DFT results

## CaRh6As4 (space group P-6m2), neutral As vacancy (6-fold site), 33-atom cell, from the pure elements
GGA-PBEsol results
formation energy: 2.90 eV

## Nb₂BGe (space group P6₃/mmc), neutral germanium vacancy defect (v_Ge), 32-atom cell
WC results
remark: doubtful
density of states within about 0.4 eV of the Fermi level: 0.530 states/eV per atom

## CaScCuS₂Te (space group Cmcm), neutral copper interstitial (Cuᵢ), 36-atom cell, from the pure elements
GGA-PBEsol results
formation energy: 0.97 eV

## SnSe (tin monoselenide) (space group I4/m), (110)-oriented surface, 12.1 Å film
LDA results
remark: doubtful: it includes the strain energy of another functional's geometry
surface energy: 0.18 J/m2

## AsO₂ (arsenic dioxide), phosphorus on the oxygen site (P_O) (site 1 of 3) in a sheet, 1 in 16
GGA-PBEsol results
net spin moment of the cell: 1 μB
largest spin moment on one atom: 0.359 μB

## calcium nickel silicide CaNi₃Si₂ (space group P6/mmm), neutral nitrogen in an interstitial position (Nᵢ), 36-atom cell, from the pure elements
MACE-MPA-0 (machine-learned potential) results
formation energy: 0.01 eV

## titanium tantalum boride TiTa₂B₄ (space group Immm), tungsten on the tantalum site (W_Ta), 1 in 10
GGA-PBEsol results
density of states within about 0.4 eV of the Fermi level: 0.216 states/eV per atom

## Nb3SiN (space group Cmcm), (110) surface, 12.5 Å film
optB88-vdW results
theoretical band gap: 0.00 eV